{"compound": "tetragonal Zn₂GeTe₄", "space_group": "No. 121", "method": "PET-OMAD-S (machine-learned potential)", "elastic constant C44 [GPa]": 26.33, "Poisson's ratio (Hill average)": 0.247, "longitudinal speed of sound in a polycrystal [km/s]": 3.084, "transverse speed of sound in a polycrystal [km/s]": 1.787, "elastic Debye temperature [K]": 190.8}